## *SiClCH3 → *SiCH3 + *Cl over Mo(110)
rev-vdW-DF2 results
remark: this method missed its lab check; the saddle is mainly another motion than the bond's breaking
activation barrier relative to the adsorbed reactant: 0.00 eV

## reaction Ni(cyclo[CCHCHCHCH])(CH2CHCH2)* → Ni(CH2CHCH2)* + cyclo[CCHCHCHCH]* on Ni-terminated δ-Ni2Si(100) (axes b < a < c)
RPBE//rev-vdW-DF2 results
activation barrier relative to the adsorbed reactant: 0.49 eV

## the reaction SiH2Br2* → SiHBr2* + H* on Si-terminated C49-TiSi2(021) (axes a < c < b)
RPBE//rev-vdW-DF2 results
remark: DFT didn't follow the whole path; the reactant is unbound in this method, so this means little
activation barrier relative to the adsorbed reactant: 0.41 eV

## the reaction Mo(NH2)I2* → Mo(NH2)I* + I* on Mo/N-terminated β-Mo2N(001)
optB88-vdW//rev-vdW-DF2 results
remark: the same calculation in rev-vdW-DF2 missed its lab check; the program warned about an electronic state
activation barrier relative to the adsorbed reactant: 0.19 eV

## reaction Ru(CH2CHCHCH2)(PhEt)* → Ru(CH2CHCHCH)(PhEt)* + H* on Ru(0001) precovered with 3.8 NH per nm², 1.59 nm² cell, PhEt: ethylbenzene
rev-vdW-DF2 results
remark: this method missed its lab check on clean surfaces' barriers
activation barrier relative to the adsorbed reactant: 0.41 eV
saddle-point energy with respect to the gaseous reactant: -1.69 eV
transition-state energy relative to that on the clean surface, both referenced to the gas phase: 1.21 eV

## the reaction AlHF* → AlH* + F* on Ir(111)
r2SCAN+rVV10//rev-vdW-DF2 results
remark: the same calculation in rev-vdW-DF2 missed its lab check; a bond is so stretched that an adsorbate may be little more than its pieces; the top lies below the separated reactants or products
activation barrier relative to the adsorbed reactant: 2.50 eV

## reaction SiOH* → OH* + Si* on Si-terminated hexagonal MoSi2(10-11)
r2SCAN+rVV10//rev-vdW-DF2 results
remark: the same calculation in rev-vdW-DF2 missed its lab check
activation barrier relative to the adsorbed reactant: 0.99 eV

## fluorine transfer from adsorbed Al(N(CH3)2)F to the Al/Co-terminated CoAl(110) surface leaving adsorbed Al(N(CH3)2)
optB88-vdW//rev-vdW-DF2 results
remark: the same calculation in rev-vdW-DF2 missed its lab check
activation barrier relative to the adsorbed reactant: 1.00 eV